First-principles data

| Crystal | Method | Remark | ΔEr (each adsorbed species calculated separately) [eV] |
|---|---|---|---|
| elementary step CH3CH2OH* + * → CH2CH2OH* + H* on Mo(110) | r²SCAN+rVV10//rev-vdW-DF2 | not checked against measurements | -0.67 |